Computed values

| crystal | case | functional | remark | result |
|---|---|---|---|---|
| 180° ferroelectric domain wall lying in the (11-20) plane of wurtzite AgI | armchair-oriented inversion boundary | r²SCAN+rVV10 | - | Ag mean bond length (domain interior) 2.821 Å; d_mean(Ag) at the domain wall 2.848 Å; mean bond length of Ag at the moving wall's transition state 2.845 Å |
| defect-pyrochlore AgNbO3 | stress-free, space group P1 | r²SCAN+rVV10 | not checked against measurements; functionals give different forms of the defect-pyrochlore cell; the defect-pyrochlore cell's phonons weren't tested | mean bond distance around Ag 2.470 Å; ECoN(Ag) 4.1; mean bond distance around Nb 1.934 Å; ECoN(Nb) 5.2 |